Simulation summary

Q: What does HISS give for F_O in a-Ga2O3 (in place of an O atom that had three Ga nearest neighbors at 1.81, 1.89 and 1.90 Å) (remark: a learned potential made the glass; not checked against measurements; one site in one model)?
A: The Fermi level, counted upwards from the conduction band minimum, at which the ion takes two electrons and parts into a neutral O vacancy and a distant ion (charge +1) is -0.44 eV.

Task: estimate the r2SCAN-D4/SMD//B3LYP-D4 result for the aqueous cleavage of the Si-As bond of SiF3-AsH2 (a cluster model of arsenic-doped silicon) by water (+3 explicit H2O, pure H2O, associative) (remark: this method missed its lab check).
Answer: G_rel of the reactant complex (RC) at 25 °C, with the infinitely separated reactants set to zero 27.3 kJ/mol, Gibbs energy change from the separated reactants to the first intermediate (adduct) at 25 °C 9.4 kJ/mol, ΔG(IM2) relative to isolated reactants (adduct, T = 25 °C) 10.7 kJ/mol, free energy of TS3 with respect to the isolated reactants at 25 °C for Si–As bond cleavage with 2 hydrogen transfers 36.6 kJ/mol and product-complex free energy at 25 °C, referenced to the free reactants -62.9 kJ/mol

Q: What does PBEsol on HSE06 geometries give for a regular As-As bond with added 2 H (charge 0; 1.2 Å into the In0.5Ga0.5As from the interface; nearest its centre are As at 1.2 Å, H at 1.4 Å and In at 2.5 Å) in a stack of Al2O3-covered, arsenic-terminated In0.5Ga0.5As(001) (remark: atoms' shifts narrowly missed their lab check; one small model of the interface; the alloy is an ordered stand-in; atoms move off their sites)?
A: The defect-induced Al 2p BE shift in the initial-state approximation (one atom, 3.3 Å from the defect center) is 0.13 eV, the defect-induced As 3d BE shift in the initial-state approximation (one atom, 3.6 Å from the defect center) is 0.16 eV, the defect-induced As 3d BE shift in the initial-state approximation (one atom, 3.7 Å from the defect center) is 0.16 eV, the defect-induced O 1s BE shift in the initial-state approximation (one atom, 3.8 Å from the defect center) is 0.10 eV, the defect-induced In 3d BE shift in the initial-state approximation (one atom, 4.0 Å from the defect center) is 0.06 eV and the defect-induced In 3d BE shift in the initial-state approximation (one atom, 4.2 Å from the defect center) is 0.06 eV.

Q: What does RPBE//r2SCAN+rVV10 give for the etch step (*N)3Si(NH2) + HF(g) + NH3(g) → (*N)3SiF + NH3(g) + NH3(g) (HF replacing NH2, with NH3 as the proton's relay) on amorphous Si3N4 surface terminated with 4.3 NH2 and 4.3 NH per nm² (four-coordinate Si site, Si-N = 1.73/1.73/1.79/1.79 Å in the initial state, 1.73 Å bond dissociates, 1.16 nm² periodic cell) (remark: r2SCAN+rVV10 missed its lab check on barriers; its edge-sharing tetrahedra may be unusually reactive; one patch of a glass that a learned potential made; one site of one small amorphous model; the surface is metastable, as it has a lower form)?
A: The energy of the transition state with respect to the infinitely separated reactants is 0.37 eV and the E(TS) − E(adsorbed products) is 1.58 eV.

Q: What does r2SCAN on HSE06 geometries give for germanium replacing aluminum adjacent to silicon replacing aluminum in corundum (Al2O3) (charge +1, spin 1/2, about C1 symmetry, nucleus: O with 3 Al at 1.85 to 1.97 Å and 1 Ge at 1.94 Å, 1.94 Å from the atom with the most spin) (remark: this charge is never the stable one; in a test radical the isotropic part was over 25% off the all-electron value)?
A: The isotropic hyperfine parameter a for ¹⁷O is -136 MHz and the anisotropic part b of the ¹⁷O hyperfine interaction (A∥ = a_iso + 2b) is -19.6 MHz.

Q: What does one-shot HSE06 on r2SCAN+rVV10 orbitals and geometries give for a slab model of the monoclinic Hf0.5Zr0.5O2 (-111) surface (P21/c, free-standing, 6 cation layers) (Hf and Zr in alternate planes, bare, doped with 1 Ta for Hf and 1 N for O per 44 Å² cell, dopants in the second cation layer) (remark: not checked against measurements; the k-mesh can miss a band edge)?
A: The IP (surface near the dopants) is 7.60 eV, the ionisation potential of the surface furthest from the dopants is 7.51 eV, the electron affinity of the surface near the dopants is 2.56 eV, the electron affinity Eea of the film face away from the dopants is 2.47 eV and the computed bandgap energy (counting any surface states) is 5.04 eV.

Q: What does hybrid DFT (HSE06) give for a Ge-site vacancy close to the SiO2/Si0.25Ge0.75(001) interface with relaxed Si0.25Ge0.75 (4.7 Å from interface 2 on the Si0.25Ge0.75 side, at a site with 3 Ge and 1 Si nearest neighbours) (remark: one site in one model)?
A: The net spin magnetic moment in charge state -3 is 1 μ_B, the minimum germanium–germanium separation across the vacancy in the -3 charge state is 3.24 Å and the peak single-atom spin from Hirshfeld population analysis, on Ge, in the -3 charge state is 0.31 μ_B.

Q: What does RPBE//r2SCAN+rVV10 give for the reaction H* + H* → H2(g) (recombinative desorption) at two bonded surface atoms (In-H and As-H) on otherwise adsorbate-free InAs(110) surface (1.57 nm² surface cell) (remark: r2SCAN+rVV10 missed its lab check on barriers)?
A: The E_act is 1.24 eV and the reverse activation barrier measured from the adsorbed final state is 1.55 eV.

Q: What does transition-state theory on HSE06-D3(BJ)//r2SCAN+rVV10 with a ωB97M-V cluster correction give for the etch step Cl2(g) → Cl (held as an anion, near the surface but with no covalent bond to it) + Cl (on the site's own Ge and its neighbour Si), with the surface's Ge-Si (the named bond) parted (the first reaction of Cl2 near the Ge-Si dimer bond of (*Si)2(*SiCl)GeCl) on Si0.5Ge0.5(100)-(2×1), with one Cl on each dimer atom (near the site: one Si atom starts bonded to Cl at 2.04, Ge at 2.38, Ge at 2.39, Ge at 2.46 Å, 1.22 nm² cell) (remark: r2SCAN+rVV10 missed its lab check on barriers; another bond may react more easily; one random arrangement of the alloy)?
A: The log10 r (r in s⁻¹ per free site) from the gas phase at 1 Torr, 25 °C is -10.5, the log10 r (r in s⁻¹ per free site) from the gas phase at 1 Torr, 250 °C is -4.9, the log10 r (r in s⁻¹ per free site) from the gas phase at 1 Torr, 600 °C is -1.8, the log10 of the first-order rate constant in s⁻¹ for reaction of the adsorbed reactant at 25 °C is -3.4 and the log10 of the first-order rate constant in s⁻¹ for reaction of the adsorbed reactant at 250 °C is 3.1.

Q: What does DFT (r2SCAN) give for a Ga atom (bonded to 4 O at 1.82 to 1.90 Å) (the 3rd highest in coupling of 4 such) in amorphous gallium-zinc oxide (2:1 Ga:Zn) (non-defective cell, melt-quench realization 7) (remark: such values missed their lab check; a learned potential made the glass)?
A: The ⁷¹Ga quadrupole coupling constant (C_Q) is 13.0 MHz and the EFG tensor asymmetry is 0.54.

Q: What does r2SCAN+rVV10 give for a Ta atom (bonded to 5 Cl, and to O of the surface) of intact adsorbed TaCl5 on hydroxyl-covered monoclinic ZrO2(-111) with a bridging OH density of 4.5 × 10¹⁴ cm⁻² (coverage = 0.75/nm2) (remark: a bond of the surface opens)?
A: The minimum bond distance r_min(Ta–Cl) is 2.34 Å, the longest Ta–Cl bond length is 2.53 Å, the adsorbate–substrate bond distance d(Ta–O) is 1.83 Å and the height along the surface normal, measured from the adsorbate-free slab's topmost heavy atom is 1.7 Å.

Task: estimate the r2SCAN with a full core hole result for an O atom (neighbours Ga at 1.83 Å (which has 4 O), Ga at 1.85 Å (5 O), Zn at 1.97 Å (4 O), Ga at 2.31 Å (4 O); 3.03 Å from the defect) at an O vacancy (charge 0; the missing O was bonded to 1 In and 2 Ga; nearest metals Ga at 1.5 Å, Ga at 1.6 Å, In at 2.3 Å, Zn at 2.9 Å and Zn at 2.9 Å) in amorphous In-Ga-Zn oxide (In:Ga:Zn = 1:2:1) (1 eV broadening, energy scale calibrated to ZnO's measured peak) (remark: such values missed their lab check; a learned potential made the glass).
Answer: leading-edge position of the O K-edge XAS at σ_abs = 0.25 Mb 533.04 eV, center of gravity of the O K-edge absorption from 528 to 548 eV 539.26 eV, E_peak (O K-edge XAS, peak 1 of 2) 536.4 eV and O K-edge absorption peak energy (2nd of 2 peaks) 544.0 eV

Q: What does r2SCAN molecular dynamics give for the recoil ejection of HfF from the surface of rearranged form of amorphous HfO2 with F, then modified (O replaced by 2 F: 3.3 per nm²) (15.9 eV recoil of HfF as a whole along the outward surface normal, 6 Hf-F bonds to the surface, Hf 1.82 Å below the highest atom, 1.19 nm² cell, 0 K, single trajectory, departing fragment = kicked atoms plus any ligands still attached, minus any atoms that broke away) (remark: may be off, as the trajectory didn't conserve energy well; a learned potential made the glass)?
A: The rise of the departing fragment at a time of 141.75 fs is 3.50 Å, the rise of the departing fragment at a time of 170.66 fs is 4.05 Å, the rise of the departing fragment at a time of 194.66 fs is 4.54 Å, the rise of the departing fragment at a time of 220.96 fs is 5.04 Å and the rise of the departing fragment at a time of 250.65 fs is 5.53 Å.

Task: estimate the LAK on r2SCAN geometries result for a Zn atom (bonded to 3 O and 1 H; to 4 O without the defect; 1.66 Å from the defect) at an O vacancy holding one H (charge +1; as H on metal; the missing O was bonded to 1 Ga and 3 Zn; nearest metals Zn at 1.8 Å, Zn at 1.9 Å, Zn at 2.8 Å, Ga at 3.0 Å and Zn at 3.2 Å) in amorphous gallium-zinc oxide (1:2 Ga:Zn) (remark: such values missed their lab check; a learned potential made the glass; includes a lasting rearrangement of the glass).
Answer: zinc-67 quadrupolar coupling C_Q 25.8 MHz

Task: estimate the RPBE//r2SCAN+rVV10 result for the etch step *PH2 + *PH → *P + PH3(g) (PH3 forming from PH2 and a neighbouring PH; once the site has reacted with 3 HF) on bare GaP(110) (1.25 nm² cell) (remark: not checked against measurements; the initial surface may have a lower form; the product's form varies between like surfaces).
Answer: ΔE_rxn (to separated products) 1.00 eV and reaction energy with the products still on the surface, before desorption 0.31 eV

Task: estimate the HSE06-D3(BJ)//r2SCAN+rVV10 result for the etch step *TiF2 + HF(g) → *TiF2-F + H (on 1 F) (HF splitting its H-F bond; once the site has reacted with 2 HF) on clean anatase TiO2(001) (1.28 nm² surface cell) (remark: not checked against measurements; an adsorbed atom ends beneath the surface; other bonds change too; the surface is metastable, as it has a lower form).
Answer: ΔE_rxn for the same dissociation from isolated reactants to the lowest-energy product located (not necessarily the bonding shown in the equation) -0.56 eV

Q: What does r2SCAN+rVV10 give for rock salt GaN with Be on 12.5% of the cation sites and Ge on 12.5% of the cation sites (stress-free, one quasi-random Ga36Be6Ge6N48 cell) (remark: not checked against measurements)?
A: The a is 4.198 Å.

Q: What does binary-encounter-Bethe (BEB) theory on Hartree-Fock orbitals with an ωB97M-V threshold give for gaseous CrO2(OEt)2 (name: diethoxodioxochromium) (remark: not checked against measurements; its ionization threshold is unsure)?
A: The σ_max (total electron-impact ionization) is 17.8 Å² and the incident electron energy at maximum ionization cross section is 92 eV.

Q: What does DFT (r2SCAN) give for an O atom (bonded to 3 In and 1 Ga; 2.72 Å from the defect) at interstitial H (charge -1; as H on metal; nearest metals Ga at 1.6 Å, In at 2.1 Å, Ga at 3.0 Å, Ga at 3.1 Å and Ga at 3.4 Å) in amorphous In-Ga oxide (In:Ga = 2:1) (remark: not checked against measurements; a learned potential made the glass; usually not the lowest form at this charge; without the cell's charged background, about 0.2 eV higher per unit of positive charge; with the core hole its sign may differ)?
A: The initial-state oxygen 1s core-electron binding energy minus its mean value in the film without defects is -0.38 eV and the initial-state chemical shift of the O 1s XPS binding energy from the same atom's defect-free value is -0.07 eV.

Q: What does G0W0@ωB97X-D3(BJ)//ωB97X-D3(BJ) give for gaseous SiHFBr (name: bromofluorosilyl radical) (remark: not checked against measurements)?
A: The electron binding energy of occupied level 1, numbered downward from the highest with degenerate levels taken together is 9.3 eV, the electron binding energy of occupied level 2, numbered downward from the highest with degenerate levels taken together is 11.5 eV, the electron binding energy of occupied level 3, numbered downward from the highest with degenerate levels taken together is 11.9 eV, the electron binding energy of occupied level 4, numbered downward from the highest with degenerate levels taken together is 12.9 eV, the electron binding energy of occupied level 5, numbered downward from the highest with degenerate levels taken together is 13.3 eV and the electron binding energy of occupied level 6, numbered downward from the highest with degenerate levels taken together is 15.5 eV.

Task: estimate the DFT (r2SCAN) result for decohesion between adjacent (111) planes in cubic MgO [Fm-3m] (fracture surfaces ending in O and Mg layers respectively, originally 1.21 Å apart).
Answer: maximum local magnetic moment at a rigid opening of 1.4 Å 0.26 μ_B, maximum local magnetic moment at a rigid opening of 1.9 Å 0.58 μ_B, maximum local magnetic moment at a rigid opening of 2.6 Å 0.73 μ_B and maximum local magnetic moment at a rigid opening of 3.6 Å 0.79 μ_B

Q: What does DFT (LDA) give for Zn-Sn codoped zincblende AlN with 8.33% and 8.33% of the cations replaced, respectively (fully relaxed, single Al40Zn4Sn4N48 SQS) (remark: not checked against measurements)?
A: The energy relative to the wurtzite phase is 17.0 meV per formula unit.

Task: estimate the HSE06 on r2SCAN geometries result for an O atom (bonded to 2 In and 2 Zn; to 2 In and 1 Zn without the defect; 3.79 Å from the defect) at an O vacancy with one H 4.0 Å away (charge -1; as H on metal; the missing O was bonded to 4 Zn; the metals nearest to the vacant site are In at 1.9 Å, Zn at 2.0 Å, Zn at 2.0 Å, Zn at 2.0 Å and In at 3.2 Å) in amorphous indium-zinc oxide (1:5 In:Zn) (remark: such values missed their lab check; a learned potential made the glass; it may ionize in a larger cell; metals trap two of the electrons, and in HSE06 such forms are almost never as stable as charge +1; the sign means little, as η is near 1).
Answer: electric quadrupole coupling constant C_Q of the O-17 nucleus 2.76 MHz

Q: What does PBEsol on HSE06 geometries give for Zn on Al's site next to a vacancy of Al in wurtzite AlN [P63mc] (charge 0, spin 1, about Cs symmetry, nucleus: Al with 4 N at 1.85 to 1.90 Å, 4.66 Å from the atom with the most spin, mean of 2 alike) (remark: the ground state is unsure; may be spin-contaminated)?
A: The ²⁷Al nuclear quadrupole coupling constant (NQCC) is 3.47 MHz and the spin-up minus spin-down electron count in the atom's Voronoi cell is -0.003 electrons.